Simulation summary

We ran optB88-vdW on Co replacing Ni (site 1 of 5) in Ni12AgSn3 [P4/mmm, no. 123] (x_Co = 8.33%) and found that its DOS near EF (about ±0.4 eV) is 1.063 states/eV per atom, its spin polarization near the Fermi level is -27.44 %, its cell spin magnetic moment is 3.253 Bohr magnetons and its largest on-site spin moment is 1.680 Bohr magnetons.

We ran HSE06 on a neutral Rh-on-In antisite in Zr2Rh2In [P4/mbm] (30-atom cell) and found that its DOS near EF (about ±0.4 eV) is 0.527 states/eV per atom.

When CoPdAu2In [P3m1, no. 156] is calculated with HSE06, the DOS near EF (about ±0.4 eV) is 0.367 states/eV per atom and the largest on-site spin moment is 2.155 Bohr magnetons.

We ran SOGGA on a neutral missing Rh atom in ZrRh2Cu [P4/mmm, no. 123] (supercell of 32 atoms) (remark: doubtful) and found that its DOS near EF (about ±0.4 eV) is 0.759 states/eV per atom.

We ran HISS on PtCu5 [Cm, no. 8] and found that its DOS near EF (about ±0.4 eV) is 0.247 states/eV per atom.

When Co4GaSe8 [F-43m, no. 216] is calculated with HSE06, the DOS near EF (about ±0.4 eV) is 0.317 states/eV per atom.

When Ni substituting for As in Cu3AsS4 [I-42m] (1 in 5) is calculated with r2SCAN+rVV10, the DOS near EF (about ±0.4 eV) is 0.308 states/eV per atom.

We ran r²SCAN on MgLaRu [P31m] and found that its DOS near EF (about ±0.4 eV) is 0.558 states/eV per atom.

We ran r2SCAN+rVV10 on Sc6MoAs2 [P-62m, no. 189] and found that its DOS near EF (about ±0.4 eV) is 0.656 states/eV per atom.

We ran HSE06 on Cd replacing Mg in Mg4Co [I4/m, no. 87] (1/20 substitution) and found that its DOS near EF (about ±0.4 eV) is 0.252 states/eV per atom.

We ran r2SCAN+SOC on Cd substituting for Ga (next to 1 Ga, 5 Hf and 3 Zn) in Hf3ZnGa3 [C2/m] (1 in 18) and found that its DOS near EF (about ±0.4 eV) is 0.468 states/eV per atom.

We ran PBEsol on GaMg3 [Pm-3m, no. 221] and found that its DOS near EF (about ±0.4 eV) is 0.425 states/eV per atom.

We ran PBEsol on Ni replacing Ca in CaCu2O3 [Pmmn, no. 59] (1/8 substitution) (remark: doubtful: the cells may be in different spin or electronic states, so their differences needn't come from the stated change) and found that its DOS near EF (about ±0.4 eV) is 0.306 states/eV per atom.

When CsCl-type YbIn is calculated with HSE06, the DOS near EF (about ±0.4 eV) is 0.417 states/eV per atom.

We ran mBEEF on LaCr2Si2C [P4/mmm, no. 123] and found that its DOS near EF (about ±0.4 eV) is 0.511 states/eV per atom, its spin polarization near the Fermi level is -8.16 % and its largest on-site spin moment is 1.481 Bohr magnetons.

We ran r2SCAN+SOC on Ti replacing Sc (site 1 of 3) in Sc3ZrGe2C2 [P3m1, no. 156] (1/12 substitution) and found that its DOS near EF (about ±0.4 eV) is 0.249 states/eV per atom.

When Zr substituting for Nb (site 1 of 2) in CoNb3S6 [P6322] (1 in 12) is calculated with GFN1-xTB (tight binding), the DOS near EF (about ±0.4 eV) is 1.013 states/eV per atom.

We ran LDA on Ge replacing Sb in L21 MgNi2Sb (1/8 substitution) and found that its DOS near EF (about ±0.4 eV) is 0.482 states/eV per atom.

When a neutral Zr antisite on the In site (site 1 of 2) in Zr3In [P63/mmc, no. 194] (supercell of 32 atoms) is calculated with HISS (remark: doubtful: the average over energy may be far from the value at the Fermi level itself, and can even change the other way), the DOS near EF (about ±0.4 eV) is 0.724 states/eV per atom.

We ran rMS-RPBEl on Nb3Rh [Pm-3n] and found that its DOS near EF (about ±0.4 eV) is 0.868 states/eV per atom.

We ran HSE06 on a neutral missing Ta atom (site 3 of 3) in Ta5Cr [Cmmm, no. 65] (supercell of 24 atoms) and found that its DOS near EF (about ±0.4 eV) is 0.901 states/eV per atom.

When Ti5Nb5Mo2 [C2/m, no. 12] is calculated with TASK, the DOS near EF (about ±0.4 eV) is 1.257 states/eV per atom.

We ran r²SCAN on Hf2NbPd15Si3 [Cmmm, no. 65] and found that its DOS near EF (about ±0.4 eV) is 0.430 states/eV per atom and its alloy formation enthalpy from the P4/mmm parent compounds NbPd5Si and HfPd5Si is 2.135 meV/atom.

When Mn5Si3 [P63/mcm, no. 193] is calculated with r²SCAN (remark: doubtful: a missing or small moment may come from starting with too little spin, or none), the DOS near EF (about ±0.4 eV) is 0.927 states/eV per atom.

When Ni replacing Co in Ir3Co [P-6m2, no. 187] (1/9 substitution) is calculated with vdW-DF2, the DOS near EF (about ±0.4 eV) is 1.278 states/eV per atom, the spin polarization near the Fermi level is -2.43 %, the cell spin magnetic moment is 14.59 Bohr magnetons and the largest on-site spin moment is 1.510 Bohr magnetons.

We ran BEEF-vdW on a neutral Sb interstitial in In5GaAs2Sb4 [Pm] (24-atom cell) and found that its DOS near EF (about ±0.4 eV) is 0.446 states/eV per atom.

We ran HSE06 on Nb3CN2 [P21] and found that its DOS near EF (about ±0.4 eV) is 0.270 states/eV per atom.

We ran r2SCAN+rVV10 on Cu replacing Ni in HfNiP [P-6m2, no. 187] (1/12 substitution) and found that its DOS near EF (about ±0.4 eV) is 0.445 states/eV per atom.

We ran r²SCAN on C substituting for B in Mg2TiIr5B2 [P4/mbm] (1 in 8) and found that its DOS near EF (about ±0.4 eV) is 0.186 states/eV per atom.

When Ti8Al7Ge [Fmmm] (middle pair) is calculated with PBEsol, the DOS near EF (about ±0.4 eV) is 0.828 states/eV per atom and the E_int of the pair (< 0 for attraction) is 0.047 eV.

We ran PBEsol on a neutral missing Al atom in TiAgCuAl [P4mm, no. 99] (supercell of 32 atoms) and found that its DOS near EF (about ±0.4 eV) is 0.776 states/eV per atom.

We ran r2SCAN+SOC on La2Rh3Au [R-3m, no. 166] and found that its DOS near EF (about ±0.4 eV) is 0.617 states/eV per atom.